PET-OMat-S (machine-learned potential) predicts that NbRh₂Zn in I4/mmm has a bulk elastic modulus of 203 GPa.